According to hybrid DFT (HSE06), ZnPt20Ag15 (space group Cm) has a density of states within about 0.4 eV of the Fermi energy of 0.568 states/eV per atom. At the DFT-LDA level, BaMg2PtAu (space group I4mm) shows a density of states within about 0.4 eV of the Fermi energy of 0.404 states/eV per atom. According to DFT (PBEsol), Co replacing Pd (Co(Pd)) (next to 3 Ni and 9 Pd) in Pd5Ni (space group R32) (1 in every 20 substituted) has a density of states within about 0.4 eV of the Fermi energy of 1.602 states/eV per atom, a spin polarisation near the Fermi level of -44.32 %, a M_tot per cell of 11.78 Bohr magnetons and a highest spin moment of any atom of 2.195 Bohr magnetons. At the hybrid DFT (HSE06) level, the neutral Ba self-interstitial (Ba(i)) in Ba8Rh3Ag (space group R-3m) (24-atom supercell) shows a density of states within about 0.4 eV of the Fermi energy of 0.575 states/eV per atom. At the DFT (r2SCAN) level, a neutral Au vacancy defect (Vac(Au)) in Ta3Au2 (space group I4/mmm) (25-atom supercell) shows a density of states within about 0.4 eV of the Fermi energy of 0.580 states/eV per atom. At the DFT (PBEsol) level, Fe replacing Ag (Fe(Ag)) in PtAg3 (space group Pm-3m) (4.17% Fe substitution) shows a density of states within about 0.4 eV of the Fermi energy of 0.373 states/eV per atom, a spin polarisation near the Fermi level of -19.46 %, a M_tot per cell of 4.029 Bohr magnetons and a highest spin moment of any atom of 3.333 Bohr magnetons. According to hybrid DFT (HSE06), a neutral Mg-on-Sc antisite in MgScPd4Sn2 (space group R-3m) (32-atom cell) has a density of states within about 0.4 eV of the Fermi energy of 0.325 states/eV per atom. At the DFT (r2SCAN) level, a neutral Rh antisite on the Al site (Rh(Al)) in Rh3Al (space group P4/mbm) (32-atom supercell) shows a density of states within about 0.4 eV of the Fermi energy of 0.847 states/eV per atom.